{"formula": "alpha-Al2O3", "case": "Mn substitutional on Al (Mn_Al), charge 0, spin 2, about C1 symmetry, nucleus: O with 3 Al at 1.83 to 1.95 Å and 1 Mn at 1.97 Å, 1.97 Å from the atom with the most spin", "xc": "DFT-HSE06", "N_p↑ − N_p↓ in the atom's PAW sphere [electrons]": 0.044}